## CoAgCu2 (P4/mmm), (110)-oriented surface, film thickness 3.8 Å
GGA-PBE results
surface energy: 1.29 J/m²